Computed values

formula & system & method & remark & ¹⁷O quadrupole coupling C_Q (eQV_zz/h) [MHz] \\
\hline
amorphous In-Ga-Zn-O (In:Ga:Zn = 3:2:1) & O atom (bonded to 1 In and 2 Ga; 2.65 Å from the defect) at interstitial H (charge -1; as a hydroxyl; nearest metals Ga at 2.3 Å, Ga at 2.5 Å, In at 2.6 Å, In at 3.1 Å and In at 3.2 Å) & HSE06 on r²SCAN geometries & such values missed their lab check; a learned potential made the glass; metals trap two of the electrons, and in HSE06 such forms are almost never as stable as charge +1; includes a lasting rearrangement of the glass & 5.49 \\